Relaxed structures from a DFT study of an ordered monolayer of the carboxylic acid C9H18O2 (R-COOH → RCOO* + H*, R = octyl, H* on a surface anion) on bare rutile GeO2(110)

They can include metastable forms, forms that only their symmetry keeps from distorting, and reference structures, such as a clean host or a free molecule. Many lattices were held, and may come from another functional. Learned potentials proposed many of the starting structures, and made any amorphous part.

A slab (32 Ge and 64 O atoms), relaxed in rev-vdW-DF2 with the first 48 atoms held:
96
Lattice="1.0078 8.4022 0 -8.2938 1.6804 0 0 0 42" pbc="T T F"
O -4.149 0.84 1
O -1.823 2.521 1
O 0.502 4.201 1
O -5.466 7.562 1
Ge -2.986 1.681 2.066
Ge -0.66 3.361 2.066
Ge -6.629 6.722 2.066
Ge -4.303 8.402 2.066
O -6.456 1.584 2.163
O -4.131 3.264 2.163
O -7.81 3.457 2.162
O -1.805 4.944 2.163
O -5.484 5.137 2.162
O 0.52 6.625 2.163
O -3.159 6.818 2.162
O -0.833 8.498 2.162
Ge -0.002 0 2.459
Ge -5.97 3.361 2.459
Ge -3.645 5.041 2.459
Ge -1.319 6.722 2.459
O -1.823 2.52 3.44
O 0.502 4.2 3.44
O -5.466 7.561 3.44
O -3.141 9.242 3.44
O -0.002 0 4.256
O -5.971 3.361 4.256
O -3.645 5.041 4.256
O -1.32 6.722 4.256
Ge -1.824 2.52 5.282
Ge 0.501 4.2 5.282
Ge -5.467 7.561 5.282
Ge -3.141 9.242 5.282
O -2.272 0.692 5.391
O 0.053 2.372 5.391
O -3.701 2.668 5.39
O -1.375 4.349 5.39
O -5.915 5.733 5.391
O -3.59 7.413 5.391
O -7.344 7.71 5.39
O -5.018 9.39 5.39
Ge -7.133 2.52 5.512
Ge -4.808 4.201 5.512
Ge -2.482 5.881 5.512
Ge -0.157 7.562 5.512
O -5.971 3.36 6.677
O -3.645 5.041 6.677
O -1.32 6.721 6.677
O 1.006 8.402 6.677
O -4.15 0.841 7.28
O -1.825 2.521 7.28
O 0.501 4.202 7.28
O -5.468 7.563 7.28
Ge -2.987 1.68 8.455
Ge -0.661 3.361 8.455
Ge -6.63 6.722 8.455
Ge -4.304 8.402 8.455
O -6.421 1.533 8.578
O -4.095 3.214 8.579
O -7.847 3.508 8.574
O -1.77 4.894 8.58
O -5.522 5.188 8.575
O 0.556 6.575 8.58
O -3.197 6.869 8.575
O -0.871 8.549 8.575
Ge -0.003 0.001 8.695
Ge -5.972 3.362 8.695
Ge -3.646 5.042 8.695
Ge -1.321 6.722 8.695
O -1.822 2.519 9.732
O 0.503 4.199 9.732
O -5.465 7.56 9.732
O -3.14 9.24 9.732
O -0.006 0.005 10.56
O -5.974 3.366 10.561
O -3.649 5.046 10.561
O -1.323 6.727 10.561
Ge -4.15 0.842 11.546
Ge -1.825 2.523 11.546
Ge 0.5 4.203 11.546
Ge -5.468 7.564 11.545
O -2.309 0.744 11.864
O 0.016 2.424 11.863
O -3.667 2.623 11.852
O -1.342 4.303 11.853
O -5.952 5.785 11.863
O -3.627 7.465 11.863
O -7.31 7.664 11.853
O -4.984 9.344 11.852
Ge -7.135 2.523 11.952
Ge -4.809 4.204 11.952
Ge -2.483 5.884 11.953
Ge -0.158 7.564 11.952
O -0.003 0.001 13.043
O -5.971 3.363 13.042
O -3.646 5.043 13.043
O -1.32 6.724 13.043

A slab (18 C, 24 Ge, 36 H and 52 O atoms), relaxed in rev-vdW-DF2 with the first 36 atoms held:
130
Lattice="-8.2938 1.6804 0 1.3176 -6.7217 0 0 0 42" pbc="T T F"
O -0.506 -4.201 1
O -6.474 -0.84 1
O -4.149 0.84 1
Ge -1.668 -5.041 2.066
Ge 0.657 -3.361 2.066
Ge -5.311 0 2.066
O -5.138 -5.138 2.163
O -2.813 -3.458 2.163
O -6.492 -3.265 2.162
O -0.488 -1.777 2.163
O -4.167 -1.585 2.162
O -1.841 0.096 2.162
Ge -4.652 -3.361 2.459
Ge -2.327 -1.681 2.459
Ge -0.002 0 2.459
O -0.506 -4.202 3.44
O -6.474 -0.841 3.44
O -4.149 0.84 3.44
O -4.653 -3.361 4.256
O -2.328 -1.681 4.256
O -0.002 0 4.256
Ge -0.506 -4.202 5.282
Ge -6.475 -0.841 5.282
Ge -4.149 0.84 5.282
O -0.955 -6.03 5.391
O -2.383 -4.053 5.39
O -6.923 -2.669 5.391
O -0.058 -2.373 5.39
O -4.598 -0.989 5.391
O -6.026 0.988 5.39
Ge -5.816 -4.201 5.512
Ge -3.49 -2.521 5.512
Ge -1.165 -0.841 5.512
O -4.653 -3.361 6.677
O -2.328 -1.681 6.677
O -0.002 -0.001 6.677
O -2.841 -5.864 7.297
O -0.519 -4.184 7.306
O -6.486 -0.828 7.298
Ge -1.675 -5.03 8.517
Ge 0.652 -3.356 8.519
O -6.534 -3.218 8.535
O -4.199 -1.529 8.548
Ge -5.317 0.007 8.516
Ge 1.309 -6.708 8.635
O -5.118 -5.176 8.585
O -2.786 -3.484 8.593
Ge -4.664 -3.349 8.621
O -0.466 -1.808 8.611
Ge -2.338 -1.667 8.636
O -1.877 0.146 8.564
O -2.813 -5.881 9.764
O -0.498 -4.212 9.789
O -6.476 -0.864 9.766
O 1.267 -6.625 10.532
O -4.707 -3.306 10.479
O -2.361 -1.643 10.548
O -6.058 1.015 11.582
Ge -2.875 -5.854 11.677
Ge -0.536 -4.16 11.7
O -2.401 -4.045 11.699
O -0.063 -2.329 11.711
O -4.608 -0.954 11.674
Ge -6.482 -0.801 11.684
Ge -1.179 -0.795 11.734
Ge -5.8 -4.146 11.799
Ge -3.563 -2.521 11.777
O -0.996 -5.988 11.879
O -6.977 -2.604 11.873
O -4.659 -3.346 12.967
O -2.33 -1.674 13.03
O -8.285 1.657 12.99
H -1.813 -2.389 13.511
O -4.428 0.757 13.647
H 0.863 -6.12 13.739
O -0.788 -3.806 13.7
O -6.311 -0.576 13.667
C -5.402 0.144 14.22
O 0.349 -5.426 14.81
C -0.366 -4.393 14.775
H -3.976 -4.22 15.429
H -5.649 -4.753 15.543
H -0.421 -1.714 15.621
H -2.139 -2.146 15.679
C -5.507 0.364 15.707
C -4.645 -4.91 15.975
C -0.784 -3.804 16.103
H -6.211 -0.366 16.137
H -4.509 0.196 16.15
C -1.163 -2.325 16.168
H -1.623 -4.43 16.464
H 0.049 -4.011 16.795
H -4.337 -2.446 17.145
H 0.43 -6.495 17.279
H -6.039 -2.903 17.262
H -2.592 -0.209 17.412
C -4.665 -4.559 17.46
C -1.231 -1.88 17.632
C -5.041 -3.096 17.702
C -1.591 -0.412 17.845
H -3.669 -4.759 17.906
H -5.374 -5.219 17.997
H -0.249 -2.077 18.107
H -1.956 -2.519 18.175
H -4.689 -0.591 18.856
H 0.105 -4.633 19.047
H -6.396 -1.025 19.007
H -1.607 -5.054 19.171
C -5.039 -2.703 19.179
C -1.583 -0.026 19.325
C -5.39 -1.236 19.422
C -0.607 -5.283 19.592
H -4.04 -2.913 19.61
H -5.747 -3.348 19.734
H -0.583 -0.246 19.749
H -2.292 -0.673 19.878
H -3.71 -5.427 20.588
H -0.261 -2.773 20.792
H -6.738 0.848 20.768
C -5.36 -0.839 20.899
H -1.969 -3.229 20.972
C -0.586 -4.913 21.075
C -5.719 0.628 21.13
C -0.948 -3.45 21.327
H -4.353 -1.046 21.307
H 0.42 -5.126 21.484
H -6.055 -1.488 21.464
H -1.283 -5.571 21.626
H -5.679 0.896 22.197
H -0.904 -3.196 22.397

A slab (18 C, 24 Ge, 36 H and 52 O atoms), relaxed in rev-vdW-DF2 with the first 36 atoms held:
130
Lattice="6.9763 5.0413 0 -3.643 5.0413 0 0 0 42" pbc="T T F"
O 0.502 4.201 1
O 2.828 5.882 1
O 5.153 7.562 1
Ge -0.66 3.361 2.066
Ge 1.665 5.041 2.066
Ge 3.99 6.722 2.066
O 0.484 1.776 2.162
O 2.809 3.457 2.162
O -1.805 4.944 2.163
O 5.135 5.137 2.162
O 0.52 6.625 2.163
O 2.846 8.305 2.163
Ge 2.324 1.68 2.459
Ge 4.649 3.361 2.459
Ge 6.975 5.041 2.459
O 0.502 4.2 3.44
O 2.827 5.881 3.44
O 5.153 7.561 3.44
O 2.323 1.68 4.256
O 4.649 3.361 4.256
O 6.974 5.041 4.256
Ge 0.502 4.2 5.282
Ge 2.827 5.881 5.282
Ge 5.152 7.561 5.282
O 0.053 2.372 5.391
O 2.378 4.053 5.391
O -1.375 4.349 5.39
O 4.704 5.733 5.391
O 0.95 6.029 5.39
O 3.276 7.71 5.39
Ge 1.161 0.84 5.512
Ge 3.486 2.52 5.512
Ge 5.811 4.201 5.512
O 2.323 1.68 6.677
O 4.649 3.36 6.677
O 6.974 5.041 6.677
O 0.507 4.202 7.295
O 2.827 5.878 7.307
O 5.15 7.557 7.298
Ge -0.664 3.359 8.503
Ge 1.671 5.046 8.52
Ge 3.985 6.716 8.531
Ge 2.323 1.679 8.626
O 0.456 1.82 8.576
O 2.783 3.496 8.591
O -1.773 4.906 8.565
O 5.098 5.175 8.562
O 0.548 6.587 8.581
O 2.872 8.257 8.554
Ge 1.011 8.403 8.635
Ge 3.328 10.077 8.622
O 0.508 4.213 9.751
O 2.817 5.883 9.802
O 5.143 7.559 9.763
O -1.313 6.71 10.539
O 1.037 8.405 10.532
O 3.319 10.052 10.484
O 0.073 2.368 11.629
Ge 0.49 4.183 11.637
O -1.37 4.34 11.626
Ge -1.807 2.512 11.679
Ge 3.5 2.534 11.71
O 4.708 5.744 11.74
O 2.351 4.041 11.761
Ge -2.527 5.834 11.751
Ge 2.839 5.865 11.756
O 0.953 6 11.82
O 3.301 7.68 11.825
Ge 2.215 9.263 11.838
O 2.325 1.689 13.023
O 4.607 3.374 12.97
O -3.613 5.054 12.981
O 0.24 4.082 13.641
H -0.815 6.104 13.594
O -1.56 2.643 13.672
O 3.025 5.704 13.712
H 1.228 7.729 13.776
C -0.627 3.319 14.224
C 2.419 6.122 14.76
O 1.385 6.86 14.789
H 1.619 2.684 15.414
H 4.978 5.168 15.402
H 0.568 1.293 15.738
C -0.46 3.206 15.715
H 3.964 3.816 15.915
C 0.775 2.339 16.036
H -0.304 4.223 16.117
C 3.014 5.763 16.099
H -1.373 2.779 16.159
C 4.236 4.856 16.16
H 3.26 6.742 16.552
H 2.19 5.369 16.722
H -0.462 6.748 17.112
H 3.144 9.172 17.079
C 1.173 2.412 17.509
C 4.836 4.936 17.567
H -1.571 5.497 17.703
H 1.995 7.985 17.72
H 1.423 3.461 17.763
H 5.171 5.976 17.754
C -1.276 6.556 17.84
C 2.351 9.024 17.841
H 0.313 2.14 18.151
H 4.039 4.746 18.314
H -2.075 3.356 18.844
H 1.241 5.99 18.872
C 2.933 9.206 19.243
C -0.744 6.756 19.259
H -0.053 0.168 19.363
H 3.215 2.768 19.384
H 0.107 4.779 19.487
H 3.742 7.209 19.453
C 0.425 5.834 19.605
C 4.081 8.255 19.577
H 2.08 1.556 19.988
H 2.124 9.073 19.989
H -0.346 2.62 20.606
H 2.98 5.274 20.631
C -2.346 3.404 20.992
C 0.974 6.041 21.017
H -2.027 4.455 21.118
H 1.283 7.096 21.134
H 5.488 6.453 21.236
C -1.181 2.468 21.312
H 1.851 4.059 21.274
C 2.149 5.118 21.34
H 3.814 8.285 21.72
H 0.161 5.879 21.75
H -0.793 2.633 22.329
H 2.539 5.294 22.355

A slab (24 Ge and 48 O atoms), relaxed in rev-vdW-DF2 with the first 36 atoms held:
72
Lattice="6.9763 5.0413 0 -3.643 5.0413 0 0 0 42" pbc="T T F"
O 0.502 4.201 1
O 2.828 5.882 1
O 5.153 7.562 1
Ge -0.66 3.361 2.066
Ge 1.665 5.041 2.066
Ge 3.99 6.722 2.066
O 0.484 1.776 2.162
O 2.809 3.457 2.162
O -1.805 4.944 2.163
O 5.135 5.137 2.162
O 0.52 6.625 2.163
O 2.846 8.305 2.163
Ge 2.324 1.68 2.459
Ge 4.649 3.361 2.459
Ge 6.975 5.041 2.459
O 0.502 4.2 3.44
O 2.827 5.881 3.44
O 5.153 7.561 3.44
O 2.323 1.68 4.256
O 4.649 3.361 4.256
O 6.974 5.041 4.256
Ge 0.501 4.201 5.282
Ge 2.827 5.881 5.282
Ge 5.152 7.561 5.282
O 0.053 2.372 5.391
O 2.378 4.053 5.391
O -1.375 4.349 5.39
O 4.704 5.733 5.391
O 0.95 6.029 5.39
O 3.276 7.71 5.39
Ge 1.161 0.84 5.512
Ge 3.486 2.52 5.512
Ge 5.811 4.201 5.512
O 2.323 1.68 6.677
O 4.649 3.36 6.677
O 6.974 5.041 6.677
O 0.501 4.201 7.279
O 2.826 5.882 7.279
O 5.152 7.562 7.278
Ge -0.662 3.361 8.454
Ge 1.663 5.042 8.455
Ge 3.989 6.722 8.455
O 0.446 1.828 8.576
O 2.771 3.508 8.575
O -1.77 4.894 8.575
O 5.097 5.189 8.575
O 0.555 6.575 8.575
O 2.88 8.255 8.575
Ge 2.322 1.68 8.694
Ge 4.647 3.361 8.693
Ge 6.973 5.041 8.694
O 0.501 4.202 9.731
O 2.826 5.882 9.731
O 5.151 7.563 9.731
O 2.323 1.68 10.56
O 4.647 3.361 10.56
O 6.973 5.042 10.56
Ge 0.5 4.202 11.546
Ge 2.826 5.883 11.546
Ge 5.151 7.563 11.546
O 0.017 2.422 11.857
O 2.342 4.102 11.856
O -1.341 4.301 11.858
O 4.668 5.783 11.857
O 0.984 5.982 11.858
O 3.31 7.662 11.858
Ge 1.16 0.841 11.953
Ge 3.485 2.522 11.952
Ge 5.81 4.202 11.952
O 2.323 1.681 13.043
O 4.648 3.362 13.043
O 6.973 5.042 13.043

A slab (18 C, 24 Ge, 36 H and 52 O atoms), relaxed in rev-vdW-DF2 with the first 36 atoms held:
130
Lattice="-8.2938 1.6804 0 1.3176 -6.7217 0 0 0 42" pbc="T T F"
O -0.506 -4.201 1
O -6.474 -0.84 1
O -4.149 0.84 1
Ge -1.668 -5.041 2.066
Ge 0.657 -3.361 2.066
Ge -5.311 0 2.066
O -5.138 -5.138 2.163
O -2.813 -3.458 2.163
O -6.492 -3.265 2.162
O -0.488 -1.777 2.163
O -4.167 -1.585 2.162
O -1.841 0.096 2.162
Ge -4.652 -3.361 2.459
Ge -2.327 -1.681 2.459
Ge -0.002 0 2.459
O -0.506 -4.202 3.44
O -6.474 -0.841 3.44
O -4.149 0.84 3.44
O -4.653 -3.361 4.256
O -2.328 -1.681 4.256
O -0.002 0 4.256
Ge -0.506 -4.202 5.282
Ge -6.475 -0.841 5.282
Ge -4.149 0.84 5.282
O -0.955 -6.03 5.391
O -2.383 -4.053 5.39
O -6.923 -2.669 5.391
O -0.058 -2.373 5.39
O -4.598 -0.989 5.391
O -6.026 0.988 5.39
Ge -5.816 -4.201 5.512
Ge -3.49 -2.521 5.512
Ge -1.165 -0.841 5.512
O -4.653 -3.361 6.677
O -2.328 -1.681 6.677
O -0.002 -0.001 6.677
O -2.841 -5.865 7.296
O -0.518 -4.184 7.306
O -6.486 -0.829 7.297
Ge -1.676 -5.03 8.516
Ge 0.653 -3.356 8.518
O -6.534 -3.219 8.537
O -4.199 -1.53 8.548
Ge -5.317 0.006 8.515
Ge 1.309 -6.709 8.637
O -5.118 -5.176 8.586
O -2.786 -3.484 8.592
Ge -4.663 -3.35 8.621
O -0.466 -1.808 8.612
Ge -2.338 -1.667 8.636
O -1.876 0.145 8.566
O -2.815 -5.882 9.761
O -0.498 -4.213 9.787
O -6.475 -0.863 9.765
O 1.267 -6.627 10.539
O -4.705 -3.307 10.479
O -2.36 -1.645 10.549
O -6.062 1.017 11.582
Ge -2.878 -5.853 11.673
Ge -0.532 -4.164 11.696
O -2.402 -4.048 11.686
O -0.062 -2.329 11.709
O -4.607 -0.953 11.672
Ge -6.482 -0.801 11.683
Ge -1.18 -0.799 11.737
Ge -5.802 -4.142 11.801
Ge -3.562 -2.522 11.775
O -0.999 -5.994 11.877
O -6.972 -2.605 11.857
O -4.657 -3.346 12.968
O -2.325 -1.686 13.038
O 0.003 -0.015 13.003
H -1.805 -2.417 13.494
O -4.437 0.76 13.646
H 0.839 -6.151 13.749
O -0.778 -3.834 13.66
O -6.312 -0.586 13.657
C -5.408 0.135 14.217
C -0.59 -4.527 14.748
O 0.149 -5.532 14.848
H -4.574 -4.264 15.316
H -2.416 -3.932 15.612
H -0.75 -1.944 15.586
H -6.032 -5.19 15.659
C -5.53 0.345 15.7
C -1.363 -4.009 15.936
C -4.98 -5.062 15.964
H -6.056 -0.511 16.149
H -4.515 0.408 16.126
C -0.899 -2.632 16.438
H -1.304 -4.752 16.746
H -2.869 -1.868 16.844
H 0.082 -2.733 16.939
H -5.09 -2.516 17.063
H -1.209 -0.007 17.279
C -4.91 -4.637 17.429
H -6.633 -3.327 17.359
C -1.927 -2.04 17.402
H -3.85 -4.583 17.744
C -5.578 -3.286 17.691
C -1.49 -0.735 18.063
H -6.696 1.311 18.067
H -2.169 -2.785 18.186
H -3.484 0.052 18.333
H -0.579 -0.913 18.668
H -0.526 -4.829 18.929
H -5.64 -0.729 18.862
C -2.585 -0.143 18.952
H -7.204 -1.519 19.11
C -5.511 -2.87 19.161
H -4.453 -2.847 19.487
C -6.151 -1.513 19.454
C -0.869 -5.576 19.671
H -2.896 -0.895 19.702
H -2.884 -4.825 19.837
H -6.003 -3.644 19.781
H 0.001 -5.772 20.328
H -1.339 -2.907 20.443
C -2.011 -4.981 20.497
H -6.253 1.027 20.678
C -6.109 -1.134 20.936
H -7.819 0.223 20.933
C -1.648 -3.665 21.182
C -6.757 0.218 21.231
H -2.333 -5.719 21.254
H -5.056 -1.125 21.276
H -6.61 -1.926 21.524
H -2.5 -3.255 21.748
H -0.811 -3.799 21.887
H -6.711 0.467 22.303

A slab (24 Ge and 48 O atoms), relaxed in rev-vdW-DF2 with the first 36 atoms held:
72
Lattice="-8.2938 1.6804 0 1.3176 -6.7217 0 0 0 42" pbc="T T F"
O -0.506 -4.201 1
O -6.474 -0.84 1
O -4.149 0.84 1
Ge -1.668 -5.041 2.066
Ge 0.657 -3.361 2.066
Ge -5.311 0 2.066
O -5.138 -5.138 2.163
O -2.813 -3.458 2.163
O -6.492 -3.265 2.162
O -0.488 -1.777 2.163
O -4.167 -1.585 2.162
O -1.841 0.096 2.162
Ge -4.652 -3.361 2.459
Ge -2.327 -1.681 2.459
Ge -0.002 0 2.459
O -0.506 -4.202 3.44
O -6.474 -0.841 3.44
O -4.149 0.84 3.44
O -4.653 -3.361 4.256
O -2.328 -1.681 4.256
O -0.002 0 4.256
Ge -0.506 -4.202 5.282
Ge -6.475 -0.841 5.282
Ge -4.149 0.84 5.282
O -0.955 -6.03 5.391
O -2.383 -4.053 5.39
O -6.923 -2.669 5.391
O -0.058 -2.373 5.39
O -4.598 -0.989 5.391
O -6.026 0.988 5.39
Ge -5.816 -4.201 5.512
Ge -3.49 -2.521 5.512
Ge -1.165 -0.841 5.512
O -4.653 -3.361 6.677
O -2.328 -1.681 6.677
O -0.002 -0.001 6.677
O -2.834 -5.878 7.281
O -0.509 -4.197 7.28
O -6.477 -0.837 7.28
Ge -1.67 -5.04 8.456
Ge 0.655 -3.359 8.455
Ge -5.313 0.001 8.455
O -5.104 -5.187 8.584
O -2.779 -3.506 8.583
O -6.531 -3.212 8.571
O -0.453 -1.825 8.584
O -4.205 -1.532 8.571
O -1.879 0.148 8.572
Ge 1.313 -6.718 8.697
Ge -4.655 -3.358 8.695
Ge -2.33 -1.677 8.696
O -0.504 -4.204 9.732
O -6.472 -0.844 9.732
O -4.147 0.837 9.732
O 1.306 -6.708 10.564
O -4.663 -3.348 10.561
O -2.337 -1.668 10.562
Ge -2.836 -5.875 11.546
Ge -0.51 -4.195 11.546
Ge -6.478 -0.834 11.546
O -2.353 -4.094 11.845
O -0.028 -2.413 11.845
O -5.996 0.947 11.846
O -0.996 -5.972 11.873
O -6.964 -2.612 11.872
O -4.638 -0.931 11.869
Ge -5.821 -4.194 11.954
Ge -3.495 -2.513 11.951
Ge -1.169 -0.833 11.957
O 1.315 -6.72 13.046
O -4.653 -3.359 13.043
O -2.329 -1.68 13.044

A slab (9 C, 16 Ge, 18 H and 34 O atoms), relaxed in rev-vdW-DF2 with the first 24 atoms held:
77
Lattice="4.6508 3.3609 0 -3.643 5.0413 0 0 0 42" pbc="T T F"
O 0.502 4.201 1
O 2.828 5.882 1
Ge -0.661 3.361 2.066
Ge 1.665 5.041 2.066
O 0.484 1.776 2.162
O 2.809 3.457 2.162
O -1.805 4.944 2.163
O 0.52 6.625 2.163
Ge 2.324 1.68 2.459
Ge 4.649 3.361 2.459
O 0.502 4.2 3.44
O 2.827 5.881 3.44
O 2.323 1.68 4.256
O 4.649 3.361 4.256
Ge 0.501 4.2 5.282
Ge 2.827 5.881 5.282
O 0.053 2.372 5.391
O 2.378 4.053 5.391
O -1.375 4.349 5.39
O 0.95 6.029 5.39
Ge 1.161 0.84 5.512
Ge 3.486 2.52 5.512
O 2.323 1.68 6.677
O 4.649 3.36 6.677
O -1.823 2.528 7.295
O 0.494 4.202 7.302
Ge -0.664 3.363 8.524
Ge 1.662 5.043 8.502
Ge 2.323 1.686 8.616
O 0.447 1.817 8.579
O 2.78 3.505 8.555
O -1.784 4.904 8.591
O 0.552 6.589 8.568
Ge 4.641 3.362 8.651
O 0.52 4.211 9.776
O 2.812 5.868 9.76
O 2.33 1.71 10.478
O 4.612 3.361 10.574
O -1.386 4.351 11.615
Ge 1.192 0.871 11.744
O 0.038 2.37 11.658
Ge -1.819 2.534 11.657
Ge 0.488 4.207 11.696
Ge 3.431 2.501 11.81
O 2.369 4.092 11.843
O 0.973 6.022 11.825
O -1.342 6.695 12.958
O -0.002 0.014 13.065
H 1.479 7.747 13.61
O -1.615 2.765 13.698
O 0.294 4.045 13.652
C -0.572 3.302 14.236
H 1.618 2.212 15.079
C -0.295 3.001 15.69
H 1.715 3.797 15.827
C 1.216 2.815 15.911
H -0.864 2.095 15.955
H -0.694 3.828 16.308
H -0.245 6.33 16.433
C 1.583 2.146 17.232
H 3.629 2.849 17.228
H 1.041 1.184 17.326
C -0.554 6.926 17.315
H 1.69 5.354 17.76
H 1.26 2.764 18.092
H 1.932 6.926 18.533
C 1.397 5.961 18.639
C -0.11 6.216 18.593
H -0.649 5.252 18.685
H 3.686 4.393 19.079
H -0.409 6.817 19.474
H -0.719 2.61 19.859
C 3.378 5.02 19.932
C 1.869 5.265 19.916
H 1.334 4.303 20.028
H 1.581 5.877 20.791
H 3.701 4.515 20.856

A slab (9 C, 16 Ge, 18 H and 34 O atoms), relaxed in rev-vdW-DF2 with the first 24 atoms held:
77
Lattice="-5.9684 3.3609 0 -4.6508 -3.3609 0 0 0 42" pbc="T T F"
O -6.474 -0.84 1
O -4.149 0.84 1
Ge -5.311 0 2.066
Ge -2.986 1.681 2.066
O -4.167 -1.585 2.162
O -8.781 -0.097 2.163
O -1.841 0.096 2.162
O -6.456 1.584 2.163
Ge -2.327 -1.681 2.459
Ge -0.002 0 2.459
O -6.474 -0.841 3.44
O -4.149 0.84 3.44
O -2.328 -1.681 4.256
O -0.002 0 4.256
Ge -6.475 -0.841 5.282
Ge -4.149 0.84 5.282
O -4.598 -0.989 5.391
O -8.351 -0.693 5.39
O -2.272 0.692 5.391
O -6.026 0.988 5.39
Ge -3.49 -2.521 5.512
Ge -1.165 -0.841 5.512
O -2.328 -1.681 6.677
O -0.002 -0.001 6.677
O -6.474 -0.839 7.298
O -4.142 0.826 7.297
Ge -5.309 -0.003 8.519
Ge -2.985 1.677 8.503
O -4.202 -1.549 8.583
O -8.757 -0.144 8.563
O -1.862 0.135 8.584
O -6.417 1.54 8.566
Ge -8.293 1.675 8.616
Ge -5.967 3.354 8.655
O -6.496 -0.841 9.765
O -4.135 0.849 9.766
O -8.28 1.654 10.48
O -5.955 3.334 10.576
O -4.593 -1.004 11.615
Ge -6.466 -0.833 11.666
Ge -4.142 0.811 11.677
O -6.012 0.983 11.677
O -8.34 -0.737 11.839
O -2.273 0.713 11.801
Ge -9.41 0.849 11.785
Ge -7.171 2.478 11.781
O -2.332 -1.683 12.968
O -5.978 3.35 13.066
H -5.177 -2.708 13.581
O -6.158 -0.791 13.657
O -4.369 0.666 13.679
C -5.278 -0.034 14.234
H -8.838 -0.646 15.53
C -5.378 -0.027 15.736
H -5.365 -1.089 16.047
H -6.401 0.326 15.956
H -3.33 0.519 16.158
C -4.344 0.777 16.512
C -4.527 2.3 16.497
H -5.604 2.546 16.583
H -8.15 1.53 16.739
H -7.36 -0.74 17.625
H -4.402 0.435 17.561
C -8.418 -0.417 17.66
C -8.478 1.108 17.71
H -3.562 -1.932 17.836
H -1.376 0.287 17.971
H -8.81 -0.824 18.613
H -6.577 1.362 18.711
C -7.627 1.69 18.842
C -1.703 -0.145 18.936
H -2.75 0.179 19.073
H -7.959 1.258 19.806
H -10.414 0.119 19.966
H -5.536 -1.84 20.095
C -0.85 0.42 20.072
H -1.201 0.054 21.05

A slab (9 C, 16 Ge, 18 H and 34 O atoms), relaxed in rev-vdW-DF2 with the first 24 atoms held:
77
Lattice="4.6508 3.3609 0 -3.643 5.0413 0 0 0 42" pbc="T T F"
O 0.502 4.201 1
O 2.828 5.882 1
Ge -0.661 3.361 2.066
Ge 1.665 5.041 2.066
O 0.484 1.776 2.162
O 2.809 3.457 2.162
O -1.805 4.944 2.163
O 0.52 6.625 2.163
Ge 2.324 1.68 2.459
Ge 4.649 3.361 2.459
O 0.502 4.2 3.44
O 2.827 5.881 3.44
O 2.323 1.68 4.256
O 4.649 3.361 4.256
Ge 0.501 4.2 5.282
Ge 2.827 5.881 5.282
O 0.053 2.372 5.391
O 2.378 4.053 5.391
O -1.375 4.349 5.39
O 0.95 6.029 5.39
Ge 1.161 0.84 5.512
Ge 3.486 2.52 5.512
O 2.323 1.68 6.677
O 4.649 3.36 6.677
O 0.509 4.198 7.293
O 2.826 5.873 7.299
Ge -0.661 3.359 8.498
Ge 1.665 5.039 8.52
O 0.458 1.819 8.572
O 2.777 3.492 8.592
O -1.77 4.904 8.551
Ge -3.64 5.038 8.617
O 0.545 6.577 8.576
Ge -1.321 6.715 8.653
O -1.814 2.541 9.772
O 0.482 4.194 9.755
O -3.609 5.028 10.48
O -1.328 6.683 10.574
O 2.383 4.044 11.596
Ge 0.519 4.197 11.645
Ge 2.826 5.872 11.69
O 0.94 6.01 11.67
Ge -0.116 7.579 11.75
O 0.052 2.393 11.81
Ge -2.519 5.833 11.811
O -1.336 4.327 11.85
O 4.618 3.345 12.965
O -1.312 6.718 13.065
H 1.832 2.34 13.596
O 2.631 5.725 13.645
O 0.855 4.257 13.68
C 1.753 4.998 14.23
H -1.162 4.749 15.497
C 1.842 5.007 15.733
H 2.826 4.559 15.972
H 1.926 6.067 16.025
H 0.634 3.261 16.167
C -0.649 4.986 16.446
C 0.726 4.312 16.499
H -0.53 6.087 16.471
H 1.219 8.108 16.727
H 1.042 4.276 17.555
C -1.484 4.535 17.647
H 0.708 1.101 17.693
H -1.485 3.428 17.686
C -2.924 5.035 17.67
H 2.66 2.863 17.92
H -0.974 4.858 18.576
H 3.06 4.334 18.816
C 3.118 3.229 18.856
H 1.004 6.744 18.869
C 0.942 7.851 18.866
H -3.229 4.825 19.806
C 2.314 2.716 20.05
H 1.255 3.012 19.981
H -1.294 6.657 20.108
H 2.712 3.112 20.998
